First-principles data

rev-vdW-DF2 predicts that solid C12H36ClN2SbSi4 (SMILES C[Si](C)(C)[N]([Sb]([Cl])[N]([Si](C)(C)C)[Si](C)(C)C)[Si](C)(C)C) (molecular crystal, space group P21/c, 4 formula units per primitive cell) has a Sb-Cl bond length (avg.) of 2.469 Å, a Sb-N bond length (avg.) of 2.077 Å, a Si-N bond length (avg.) of 1.770 Å, a Si-C bond length (avg.) of 1.884 Å, an intermolecular d_min(Sb···Cl) of 3.71 Å and an intermolecular d_min(Sb···C) of 3.74 Å.